First-principles data

## wurtzite gallium nitride, Cr replacing Ga, charge 0, spin 3/2, about C1 symmetry, nucleus: Ga with 4 N at 1.94 to 1.96 Å, 3.16 Å from the atom with the most spin
PBEsol on HSE06 geometries results
remark: the isotropic part lacks core polarization
isotropic ⁶⁹Ga hyperfine coupling a: 25.9 MHz
axial ⁶⁹Ga hyperfine coupling b (A∥ = a + 2b): 1.05 MHz